Simulation summary

formula	case	method	remark	share of the conduction band edge on W [%]	spin splitting of the conduction band edge (minority minus majority) [eV]
SnO2 (P42/mnm) with W on 2.08% of the Sn sites (5.7×10²⁰ cm⁻³)	periodic array of neutral dopants, at the undoped r2SCAN lattice, no spin-orbit coupling	TASK on r2SCAN geometries	not checked against measurements; dopant states pin the Fermi level, so the carrier count is an estimate	0.6	0.005